formula & case & theory & remark & result \\
\hline
α-cristobalite SiO$_{2}$(101) at a hydroxyl coverage of 4.9 nm⁻² (one OH per silanol Si) & reaction O-AlMe2* + iPrOH → O-AlMe(OiPr)* + CH4 (co-reactant's ligand exchange; following O-H* + AlMe3 → O-AlMe2* + CH4; the grafted Al is bonded to one O and one OH of the surface), computational cell spanning 1.63 nm^2 & r2SCAN+rVV10 & - & E$_{HOMO}$ − E$_{vac}$ of the slab before the reaction step -6.67 eV; lowest unoccupied eigenvalue of the slab prior to the step (E$_{vac}$ = 0) -1.56 eV; transition-state shift in the cell's outward dipole with respect to the surface before the reaction step 0.66 e Å \\
Ge(111), with one H on each top Ge atom & etch step (*Ge)Ge(OH)3 + H2O(g) + NH3(g) → *GeH + Ge(OH)4(g) + NH3(g) (H2O breaking the last Ge-Ge back bond, with NH3 as the proton's relay; once the site has reacted with 2 H2O), 1.25 nm² cell & r2SCAN+rVV10 & its k-points omit Γ, so the gap may be too wide; may include the relief of strain in an etched pit & highest occupied eigenvalue of the reacted slab, referenced to the vacuum level, with no gas-phase products present -4.71 eV; E$_{LUMO}$ − E$_{vac}$ of the slab (after the step, any gaseous product desorbed) -3.15 eV \\